When Al(CH<sub>3</sub>)<sub>2</sub>ClF on the mixed aluminum/iridium-terminated IrAl (110) surface is calculated with rev-vdW-DF2 (remark: some starts fell apart, so it may be short-lived), the shortest bond from adsorbate Al to surface Ir is 2.54 Å, the shortest bond from adsorbate Al to surface Al is 2.84 Å, the shortest bond from adsorbate C to surface Ir is 2.24 Å, the shortest bond from adsorbate Cl to surface Al is 2.64 Å, the longest Al-C bond length within the adsorbate is 2.46 Å and the Al-Cl bond length within the adsorbate is 2.23 Å.